Relaxed structures from a DFT study of interstitial Li at the Ga core of the perfect 60° dislocation in GaP (F-43m)

They can include metastable forms and reference structures, such as a clean host or a free molecule. Learned potentials proposed many of the starting structures, and made any amorphous part.

The defect in the dipole's cell (Ga288LiP288, charge +3), relaxed in r2SCAN:
577
Lattice="18.2202 -18.9769 -0.8794 21.7806 18.9769 0.4988 0 0 15.4207" pbc="T T T"
P 23.858 -0.418 -0.236
P 22.118 -3.566 -0.004
Ga 17.618 -2.764 -0.025
Ga 24.335 -2.762 0.007
P 20.068 -6.722 0.139
Ga 22.287 -5.937 0.122
P 15.461 -3.602 0.059
P 19.851 -16.21 0.193
Ga 15.509 -15.417 0.248
Ga 22.139 -15.411 0.192
P 22.298 -13.04 0.219
Ga 24.571 -12.282 0.236
Ga 17.869 -12.249 0.245
P 17.908 -9.887 0.244
P 24.622 -9.884 0.213
Ga 20.125 -9.09 0.201
P 26.88 -6.657 0.191
Ga 15.638 -5.952 0.195
P 29.171 -3.308 0.184
P 10.669 -0.668 0.227
P 15.654 -13.059 0.304
Ga 26.876 -9.084 0.254
Ga 29.132 -5.777 0.261
Ga 13.53 -9.123 0.355
P 13.472 -6.794 0.352
Ga 11.188 -2.934 0.367
P 11.331 -9.896 0.483
Ga 31.627 -2.642 0.483
Ga 9.11 -6.131 0.588
P 38.886 -0.42 0.637
P 6.886 -6.781 0.696
P 9.097 -3.843 0.714
P 32.264 -0.323 0.723
Ga 34.571 0.425 0.677
Ga 4.983 -2.746 0.848
P 35.066 2.758 0.81
Ga 33.124 6.769 0.926
P 5.514 -0.427 1.037
Ga 7.852 0.309 1.049
Ga 1.168 0.423 1.011
Ga 30.907 3.816 0.969
P 30.897 6.109 1.025
P 8.486 2.631 1.11
P 28.749 3.001 1.109
Ga 28.67 9.882 1.127
Ga 10.909 3.322 1.236
P 10.88 5.772 1.215
Ga 26.494 6.82 1.211
P 13.136 9.076 1.236
P 26.462 9.141 1.223
P 24.338 5.95 1.31
Ga 13.127 6.652 1.285
P 19.877 9.076 1.333
Ga 15.392 9.866 1.307
Ga 22.092 9.883 1.309
P 22.15 12.245 1.339
P 15.456 12.259 1.316
Ga 24.364 13.067 1.3
P 15.624 2.729 1.412
Ga 17.841 3.543 1.44
Ga 24.462 3.601 1.368
P 17.697 5.912 1.361
Ga 19.914 6.71 1.358
Ga 17.727 13.028 1.355
P 17.925 15.399 1.421
P 24.538 15.423 1.382
Ga 20.209 16.212 1.424
P 13.864 -0.503 1.498
P 22.316 2.749 1.453
Ga 16.02 0.376 1.591
P 20.53 -0.423 1.673
P 27.165 -0.345 1.702
Ga 22.701 0.404 1.658
P 18.752 -3.571 1.925
Ga 20.944 -2.771 1.894
P 25.572 -3.519 1.974
Ga 14.347 -2.801 1.966
Ga 27.825 -2.667 2.035
Ga 29.077 0.864 1.958
Ga 18.787 -15.406 2.128
Ga 21.194 -12.247 2.146
P 21.244 -9.875 2.132
Ga 23.484 -9.095 2.13
P 16.745 -6.74 2.124
P 23.447 -6.711 2.065
Ga 18.938 -5.933 2.058
Ga 25.684 -5.905 2.094
P 16.542 -16.233 2.164
P 18.953 -13.042 2.166
Ga 14.602 -12.241 2.243
P 27.998 -9.923 2.2
Ga 16.812 -9.094 2.175
P 30.269 -6.625 2.214
P 14.617 -9.902 2.27
Ga 12.377 -6.036 2.294
P 12.254 -3.717 2.277
Ga 10.23 -9.16 2.432
Ga 32.558 -5.896 2.356
P 32.717 -3.505 2.412
P 10.204 -6.855 2.49
Ga 35.066 -2.757 2.471
Ga 5.845 -5.967 2.646
P 35.576 -0.421 2.592
Ga 37.862 0.402 2.577
Ga 8.143 -2.967 2.676
Ga 31.366 0.694 2.681
P 5.934 -3.63 2.754
Ga 34.103 3.645 2.754
P 34.178 5.971 2.832
P 2.202 -0.397 2.934
P 31.9 2.964 2.864
P 8.753 -0.702 3.002
Ga 4.491 0.417 2.962
P 5.008 2.752 2.998
Ga 7.359 3.476 3.031
Ga 29.806 6.838 2.975
P 29.775 9.145 3.032
Ga 27.649 3.759 3.066
P 7.465 5.871 3.051
P 27.612 6.07 3.11
Ga 9.749 6.622 3.122
Ga 12.009 9.914 3.143
P 12.174 2.619 3.202
P 14.306 5.886 3.234
Ga 23.229 6.737 3.241
P 16.523 9.075 3.243
P 23.187 9.091 3.23
Ga 25.378 9.916 3.165
P 25.415 12.256 3.214
Ga 12.638 0.264 3.322
P 25.572 2.801 3.299
Ga 14.413 3.499 3.301
P 21.039 5.92 3.29
Ga 16.545 6.693 3.276
Ga 18.762 9.864 3.261
P 18.828 12.236 3.28
Ga 21.068 13.041 3.276
P 21.265 15.405 3.343
Ga 23.51 16.24 3.322
P 19.003 2.746 3.391
Ga 21.19 3.559 3.367
P 17.194 -0.424 3.563
P 23.849 -0.419 3.626
Ga 19.373 0.395 3.563
Ga 25.978 0.477 3.58
Ga 17.617 -2.764 3.83
P 15.461 -3.603 3.914
P 22.115 -3.568 3.85
Ga 24.332 -2.763 3.855
P 19.852 -16.21 4.049
Ga 22.139 -15.411 4.048
P 20.066 -6.723 3.994
P 26.88 -6.657 4.043
Ga 22.285 -5.938 3.976
P 29.166 -3.303 4.028
Ga 15.505 -15.418 4.101
P 22.298 -13.04 4.074
Ga 17.868 -12.25 4.099
Ga 24.571 -12.282 4.091
P 17.907 -9.888 4.099
P 24.622 -9.885 4.068
Ga 20.124 -9.091 4.056
Ga 26.876 -9.083 4.108
Ga 15.638 -5.952 4.05
Ga 29.132 -5.77 4.109
P 10.669 -0.669 4.083
P 15.652 -13.06 4.158
Ga 13.53 -9.123 4.21
P 13.471 -6.795 4.207
Ga 11.188 -2.934 4.222
P 11.331 -9.897 4.338
Ga 31.619 -2.64 4.329
Ga 9.11 -6.132 4.442
P 38.893 -0.422 4.495
Ga 34.559 0.425 4.526
P 6.886 -6.783 4.55
P 9.097 -3.844 4.569
P 32.243 -0.316 4.566
Ga 4.983 -2.746 4.703
P 35.062 2.757 4.662
Ga 30.909 3.814 4.82
Ga 33.124 6.769 4.779
P 5.513 -0.427 4.892
Ga 7.851 0.309 4.904
Ga 1.171 0.423 4.868
P 30.898 6.108 4.879
P 8.486 2.631 4.965
P 28.753 3 4.969
Ga 28.67 9.88 4.98
Ga 10.909 3.322 5.091
P 10.88 5.773 5.069
Ga 13.126 6.654 5.139
Ga 26.5 6.807 5.053
P 13.135 9.078 5.089
P 26.464 9.131 5.073
Ga 24.463 3.6 5.219
P 17.697 5.911 5.216
P 24.339 5.949 5.164
Ga 19.914 6.71 5.213
P 19.877 9.076 5.188
Ga 15.39 9.869 5.161
Ga 22.091 9.884 5.164
P 22.15 12.246 5.195
P 15.454 12.263 5.168
Ga 17.725 13.03 5.21
Ga 24.363 13.067 5.156
P 24.538 15.424 5.237
P 15.625 2.728 5.268
P 22.315 2.749 5.308
Ga 17.841 3.542 5.296
P 17.92 15.4 5.273
Ga 20.206 16.212 5.279
P 13.865 -0.503 5.353
Ga 16.021 0.376 5.446
P 20.524 -0.424 5.53
P 27.162 -0.346 5.548
Ga 22.693 0.404 5.511
Ga 20.941 -2.772 5.746
P 18.75 -3.572 5.78
P 25.568 -3.52 5.825
Ga 14.347 -2.801 5.822
Ga 29.068 0.867 5.816
P 23.446 -6.712 5.92
Ga 18.937 -5.934 5.913
Ga 25.682 -5.906 5.944
Ga 27.821 -2.666 5.875
P 16.539 -16.233 6.018
Ga 18.785 -15.406 5.983
P 18.952 -13.042 6.021
Ga 21.193 -12.248 6.001
P 21.243 -9.876 5.987
Ga 16.812 -9.095 6.03
Ga 23.484 -9.096 5.984
P 16.744 -6.74 5.98
Ga 14.602 -12.241 6.098
P 14.616 -9.902 6.124
P 27.998 -9.923 6.054
P 30.268 -6.625 6.064
Ga 12.377 -6.036 6.149
P 12.254 -3.717 6.132
Ga 32.557 -5.895 6.208
Ga 10.231 -9.16 6.286
P 10.204 -6.855 6.345
P 32.714 -3.503 6.262
Ga 35.064 -2.757 6.324
P 35.573 -0.421 6.44
Ga 37.861 0.402 6.429
Ga 5.846 -5.968 6.5
Ga 8.143 -2.967 6.531
Ga 31.36 0.693 6.532
P 5.934 -3.631 6.608
Ga 34.104 3.645 6.606
P 31.901 2.963 6.718
P 34.177 5.971 6.687
P 2.202 -0.397 6.792
Ga 4.491 0.417 6.818
Ga 29.806 6.84 6.827
P 8.753 -0.703 6.857
P 5.008 2.752 6.854
Ga 7.359 3.476 6.886
Ga 27.647 3.767 6.907
P 7.465 5.87 6.906
P 29.775 9.146 6.886
P 27.611 6.075 6.965
Ga 9.749 6.622 6.976
Ga 12.009 9.914 6.995
Ga 25.381 9.91 7.016
P 12.174 2.619 7.057
P 14.306 5.886 7.088
P 21.041 5.92 7.145
Ga 16.545 6.693 7.131
Ga 23.231 6.737 7.095
P 16.523 9.075 7.096
P 23.188 9.091 7.084
Ga 18.762 9.864 7.115
P 18.828 12.236 7.134
P 25.416 12.251 7.067
Ga 21.068 13.041 7.131
Ga 12.638 0.264 7.177
P 19.003 2.747 7.247
P 25.574 2.802 7.152
Ga 14.413 3.499 7.156
Ga 21.19 3.559 7.221
P 21.265 15.405 7.198
Ga 23.51 16.241 7.177
P 17.194 -0.424 7.42
Ga 19.372 0.395 7.421
Ga 25.969 0.476 7.416
P 23.844 -0.42 7.48
P 22.111 -3.57 7.704
Ga 17.618 -2.764 7.686
Ga 24.325 -2.764 7.7
P 20.065 -6.724 7.85
Ga 22.284 -5.94 7.83
P 15.461 -3.602 7.769
P 19.85 -16.21 7.904
Ga 22.139 -15.412 7.903
P 22.298 -13.04 7.929
Ga 24.571 -12.283 7.946
P 24.621 -9.885 7.923
Ga 20.123 -9.092 7.911
P 26.878 -6.659 7.896
Ga 15.638 -5.951 7.906
P 29.164 -3.309 7.875
P 10.669 -0.669 7.938
Ga 15.506 -15.417 7.956
P 15.652 -13.059 8.013
Ga 17.868 -12.25 7.955
P 17.906 -9.888 7.954
Ga 26.876 -9.086 7.962
Ga 29.13 -5.777 7.957
Ga 13.531 -9.121 8.065
P 13.472 -6.794 8.063
Ga 11.189 -2.934 8.078
P 11.333 -9.893 8.193
Ga 31.618 -2.646 8.178
Ga 9.11 -6.132 8.298
P 6.886 -6.783 8.405
P 9.097 -3.843 8.424
P 38.884 -0.42 8.352
P 32.253 -0.321 8.41
Ga 34.567 0.427 8.375
P 35.061 2.758 8.517
Ga 4.983 -2.747 8.558
Ga 33.127 6.773 8.633
P 5.515 -0.428 8.747
Ga 1.167 0.423 8.725
Ga 30.92 3.829 8.668
P 30.9 6.119 8.734
Ga 7.852 0.308 8.759
P 8.486 2.631 8.82
P 28.753 3.044 8.828
Ga 28.671 9.88 8.835
Ga 10.909 3.322 8.946
P 10.88 5.772 8.924
Ga 26.5 6.808 8.91
P 13.136 9.076 8.942
P 26.465 9.131 8.929
P 24.34 5.95 9.019
Ga 13.127 6.652 8.994
P 19.877 9.076 9.043
Ga 15.391 9.866 9.014
Ga 22.092 9.883 9.019
P 22.15 12.245 9.049
P 15.456 12.26 9.018
Ga 24.364 13.066 9.009
P 15.625 2.729 9.123
Ga 24.463 3.603 9.071
P 17.697 5.912 9.071
Ga 19.914 6.71 9.068
Ga 17.726 13.029 9.064
P 17.922 15.4 9.125
P 24.538 15.422 9.091
Ga 20.207 16.212 9.133
P 13.864 -0.503 9.209
P 22.317 2.75 9.164
Ga 17.841 3.543 9.151
Ga 16.02 0.376 9.302
P 20.529 -0.423 9.388
P 27.165 -0.346 9.401
Ga 22.699 0.406 9.371
P 18.752 -3.572 9.636
Ga 20.944 -2.77 9.604
Ga 29.066 0.906 9.572
P 25.551 -3.525 9.678
Ga 14.347 -2.8 9.677
Ga 27.791 -2.691 9.696
Ga 18.786 -15.406 9.838
P 21.242 -9.876 9.842
Ga 23.483 -9.097 9.839
P 16.745 -6.74 9.835
P 23.445 -6.713 9.775
Ga 18.938 -5.934 9.768
Ga 25.682 -5.913 9.796
P 16.538 -16.233 9.873
P 18.952 -13.042 9.876
Ga 21.193 -12.248 9.856
P 27.997 -9.924 9.909
Ga 16.812 -9.095 9.885
P 30.273 -6.631 9.913
Ga 14.601 -12.242 9.953
P 14.616 -9.902 9.98
Ga 12.377 -6.036 10.004
P 12.254 -3.717 9.987
Ga 10.231 -9.159 10.142
Ga 32.564 -5.907 10.062
P 32.726 -3.515 10.105
P 10.205 -6.854 10.2
Ga 35.074 -2.76 10.178
P 35.555 -0.42 10.301
Ga 37.855 0.404 10.289
Ga 31.379 0.717 10.349
Ga 5.846 -5.968 10.355
Ga 8.143 -2.967 10.386
P 5.934 -3.631 10.463
Ga 34.103 3.645 10.461
P 34.175 5.971 10.542
P 2.203 -0.398 10.645
P 31.89 2.975 10.578
P 8.754 -0.702 10.712
Ga 4.492 0.416 10.672
P 5.008 2.751 10.709
Ga 7.359 3.475 10.741
Ga 29.808 6.841 10.686
P 29.776 9.147 10.742
Ga 27.644 3.769 10.79
P 7.464 5.87 10.761
P 27.612 6.077 10.824
Ga 9.749 6.62 10.832
P 12.174 2.619 10.912
P 14.306 5.886 10.944
P 23.188 9.091 10.939
Ga 12.01 9.905 10.85
Ga 25.379 9.913 10.87
P 25.416 12.254 10.922
Ga 12.638 0.264 11.032
P 25.57 2.809 11.008
Ga 14.413 3.499 11.011
P 21.04 5.92 11
Ga 16.545 6.693 10.986
Ga 23.23 6.737 10.951
P 16.523 9.075 10.951
Ga 18.762 9.863 10.97
P 18.829 12.235 10.989
Ga 21.069 13.04 10.985
Ga 23.511 16.239 11.032
P 19.003 2.747 11.102
Ga 21.19 3.561 11.076
P 21.265 15.404 11.052
P 17.193 -0.424 11.275
P 23.861 -0.414 11.339
Ga 19.372 0.395 11.276
Ga 25.986 0.494 11.288
Ga 17.618 -2.763 11.541
P 15.462 -3.602 11.625
P 22.117 -3.566 11.562
Ga 24.332 -2.757 11.567
P 20.067 -6.722 11.705
Ga 22.287 -5.937 11.687
P 29.151 -3.335 11.737
Li 29.431 -0.858 11.685
P 19.851 -16.21 11.759
Ga 15.508 -15.416 11.811
Ga 22.139 -15.412 11.758
P 22.298 -13.04 11.784
Ga 24.571 -12.284 11.802
Ga 17.868 -12.249 11.81
P 17.907 -9.887 11.809
P 24.62 -9.886 11.778
Ga 20.124 -9.091 11.767
Ga 26.875 -9.092 11.819
P 26.872 -6.663 11.754
Ga 15.639 -5.951 11.761
Ga 29.135 -5.836 11.82
P 10.669 -0.668 11.793
P 15.651 -13.058 11.869
Ga 13.531 -9.121 11.92
P 13.472 -6.793 11.918
Ga 11.189 -2.934 11.933
P 11.333 -9.894 12.049
Ga 31.691 -2.692 12.051
Ga 9.11 -6.131 12.153
P 38.89 -0.422 12.204
Ga 34.558 0.435 12.24
P 6.887 -6.781 12.261
P 9.097 -3.843 12.279
P 32.177 -0.323 12.279
Ga 4.983 -2.747 12.413
P 35.058 2.762 12.373
Ga 30.908 3.824 12.545
Ga 33.127 6.772 12.491
P 5.514 -0.428 12.602
Ga 7.852 0.308 12.615
Ga 1.17 0.423 12.577
P 30.901 6.116 12.592
P 8.486 2.631 12.676
P 28.743 3.04 12.71
Ga 28.671 9.882 12.691
Ga 10.909 3.321 12.801
P 10.88 5.772 12.78
Ga 13.127 6.652 12.85
Ga 26.496 6.816 12.765
P 13.136 9.076 12.799
P 26.463 9.138 12.783
Ga 24.462 3.602 12.934
P 17.697 5.912 12.926
P 24.339 5.95 12.876
Ga 19.914 6.71 12.923
P 19.877 9.076 12.898
Ga 15.392 9.864 12.871
Ga 22.092 9.883 12.874
P 22.15 12.245 12.904
P 15.457 12.259 12.877
Ga 17.729 13.027 12.919
Ga 24.364 13.066 12.865
P 24.538 15.422 12.947
P 15.625 2.729 12.978
P 22.315 2.751 13.019
Ga 17.841 3.543 13.006
P 17.924 15.397 12.982
Ga 20.21 16.211 12.988
P 13.864 -0.502 13.064
P 20.529 -0.422 13.241
Ga 16.02 0.376 13.157
Ga 22.698 0.407 13.223
P 27.217 -0.325 13.259
P 18.752 -3.571 13.491
P 25.569 -3.514 13.539
Ga 14.348 -2.8 13.532
Ga 20.944 -2.77 13.46
P 23.45 -6.708 13.631
Ga 18.938 -5.933 13.624
Ga 27.822 -2.691 13.628
P 16.538 -16.232 13.728
Ga 18.786 -15.405 13.693
P 18.953 -13.041 13.731
Ga 21.194 -12.247 13.711
P 21.244 -9.874 13.697
Ga 16.813 -9.093 13.741
Ga 23.486 -9.094 13.696
P 16.746 -6.739 13.69
Ga 25.687 -5.905 13.662
Ga 14.604 -12.239 13.81
P 14.617 -9.9 13.835
P 27.997 -9.925 13.766
P 30.272 -6.631 13.786
P 12.255 -3.716 13.843
Ga 29.025 1.008 13.76
Ga 12.378 -6.035 13.859
Ga 32.566 -5.909 13.922
Ga 10.233 -9.157 13.998
P 32.734 -3.518 13.995
Ga 35.08 -2.761 14.038
P 10.205 -6.853 14.056
Ga 37.858 0.404 14.136
Ga 5.846 -5.968 14.211
Ga 8.143 -2.967 14.242
P 35.561 -0.421 14.151
P 5.934 -3.63 14.319
Ga 31.364 0.709 14.293
Ga 34.114 3.651 14.324
P 31.912 2.974 14.434
P 34.18 5.976 14.399
P 2.203 -0.398 14.5
Ga 4.492 0.416 14.527
Ga 29.81 6.846 14.543
P 8.753 -0.702 14.568
P 5.008 2.751 14.564
Ga 7.359 3.475 14.597
Ga 27.634 3.81 14.647
P 7.464 5.87 14.617
P 29.777 9.151 14.598
P 27.606 6.107 14.685
Ga 9.749 6.62 14.688
Ga 12.01 9.905 14.709
Ga 25.379 9.913 14.728
P 12.174 2.619 14.768
P 14.306 5.886 14.8
Ga 16.545 6.693 14.841
Ga 23.23 6.738 14.807
P 16.523 9.074 14.808
P 23.187 9.092 14.795
Ga 18.762 9.863 14.826
P 18.829 12.235 14.845
P 25.416 12.254 14.778
Ga 21.069 13.04 14.841
Ga 12.638 0.264 14.887
P 25.575 2.806 14.865
Ga 14.413 3.499 14.867
Ga 21.19 3.56 14.933
P 21.04 5.92 14.855
P 21.265 15.404 14.908
Ga 23.511 16.24 14.887
P 19.003 2.747 14.957
P 17.194 -0.424 15.129
Ga 19.373 0.395 15.131
Ga 25.986 0.483 15.164
